TiMo2GaC2 (P63/mmc)
functional: DFT-r2SCAN
bare plasma frequency ω_pl: 3.34 eV
rms Fermi velocity ⟨v_F²⟩^(1/2): 3.44 ×10⁵ m/s
bulk resistivity × electron mean free path: 16.2 ×10⁻¹⁶ Ω m²
minimum unscreened plasma frequency: 2.09 eV
largest principal plasma frequency: 3.82 eV
best-axis ρλ: 12.4 ×10⁻¹⁶ Ω m²

Y3RhPd2InSn2 (#38)
functional: DFT-r2SCAN
bare plasma frequency ω_pl: 3.48 eV
rms Fermi velocity ⟨v_F²⟩^(1/2): 4.66 ×10⁵ m/s
bulk resistivity × electron mean free path: 19.6 ×10⁻¹⁶ Ω m²
minimum unscreened plasma frequency: 2.56 eV
largest principal plasma frequency: 4.54 eV
best-axis ρλ: 11.6 ×10⁻¹⁶ Ω m²

CaNiAl (#57)
functional: DFT-r2SCAN
bare plasma frequency ω_pl: 3.49 eV
rms Fermi velocity ⟨v_F²⟩^(1/2): 4.67 ×10⁵ m/s
bulk resistivity × electron mean free path: 20.4 ×10⁻¹⁶ Ω m²
minimum unscreened plasma frequency: 2.19 eV
largest principal plasma frequency: 4.64 eV
best-axis ρλ: 12.9 ×10⁻¹⁶ Ω m²

YZnAl (P63/mmc)
functional: DFT-r2SCAN
bare plasma frequency ω_pl: 4.15 eV
rms Fermi velocity ⟨v_F²⟩^(1/2): 4.95 ×10⁵ m/s
bulk resistivity × electron mean free path: 16.0 ×10⁻¹⁶ Ω m²
minimum unscreened plasma frequency: 3.22 eV
largest principal plasma frequency: 4.55 eV
best-axis ρλ: 14.4 ×10⁻¹⁶ Ω m²